Tl2BaSn2Te4 [C2/m]; HSE06 hybrid DFT; average Tl-site bond length (14 nearest neighbors) 3.978 angstrom